Calculated properties

* PbNi₂O₃ in Cmmm, in the unit cell of PbPd₂O₃: DFT-r2SCAN density of electronic states g(E) within roughly 0.2 eV on either side of the Fermi level 0.507 states/eV per atom, spin polarization around the Fermi energy -44.23 %, maximum spin magnetic moment on a single atom 1.218 Bohr magnetons
* dialuminium titanium pentaoxide in Cmc2₁, [010] axis strained uniaxially by +3%: DFT-PBEsol (remark: doubtful) hole effective mass (harmonic mean over directions) 1.387 m₀
* ordered PtS₀.₂₅SeTe₀.₇₅ in Cm, +3.6% biaxial strain in (001), no Poisson relaxation: r2SCAN+D3(BJ) E_strained − E_unstrained 23.05 meV atom⁻¹, mean in-plane stress σ_∥ (positive = tensile) 4.225 GPa
* ordered In₂S₁.₅Se₁.₅ in P2/m: PBE+D3(BJ) lowest zone-center optical phonon frequency (negative if imaginary) -103.0 cm⁻¹
* Co₃Pd in Imm2: SevenNet-0 (machine-learned potential) lowest zone-center optical phonon frequency (negative if imaginary) 89.19 cm⁻¹
* Mn₃Fe₃GaSi in R3m: MACE-MPA-0 (machine-learned potential) (remark: without LO-TO splitting) highest Γ-point phonon frequency 343 cm⁻¹
* ordered Hf₀.₇₅Ti₀.₂₅C in Cmmm, sheared by +3% between the [010] and [100] axes: DFT-PBE mean NN distance 2.272 Å, minimum first-shell distance around Hf 2.287 Å, longest Hf–neighbour distance in the first coordination sphere 2.324 Å
* Pt2PdRuSi4 in Pm: WC (remark: doubtful: it includes the strain energy of another functional's geometry) formation energy per atom -0.69 eV per atom
* ε-Ti2N in P42/mnm, +3% uniaxial strain along [100]: MACE-MPA-0 (machine-learned potential) E_strained − E_unstrained 6.774 meV atom⁻¹, axial stress under uniaxial loading (tensile positive) 5.729 GPa
* Li3La in Pm-3m: PET-OMat-S (machine-learned potential) lowest zone-center optical phonon frequency (negative if imaginary) -47.22 cm⁻¹
* MnOF in Pnma: LDA+U maximum spin magnetic moment on a single atom 3.820 Bohr magnetons
* NbTi₃O₈ in Pmm2, +3% equibiaxial strain in (100): DFT-PBEsol density of electronic states g(E) within roughly 0.4 eV on either side of the Fermi level 0.499 states/eV per atom, E_strained − E_unstrained 18.47 meV atom⁻¹, mean in-plane stress σ_∥ (positive = tensile) 5.560 GPa
* ordered NiGe₀.₅Si₀.₅ in Pmm2, [001] axis strained uniaxially by +2.4%: DFT (LDA) density of electronic states g(E) within roughly 0.2 eV on either side of the Fermi level 0.320 states/eV per atom, Fermi-surface average of v_F 5.952 10⁵ m/s
* TaWSSe₃ in Pm, [100] axis strained uniaxially by -1.5%: r2SCAN+D3(BJ) atomic volume 20.5 Å^3/atom
* AgCuCl₂ in P3m1, +1.2% equibiaxial strain in (0001): AM05 lowest zone-center optical phonon frequency (negative if imaginary) 25.41 cm⁻¹
* HfTiB2 in Pmc21: PET-OMat-S (machine-learned potential) K_0 192 GPa